Computed values

PBE gives ordered Ba1.5Sr0.5HgBi2 in Cm (remark: doubtful: it includes the strain energy of another functional's geometry) an alloy formation enthalpy from the Ibam parent compounds Ba2HgBi2 and Sr2HgBi2 of 5.736 meV/atom.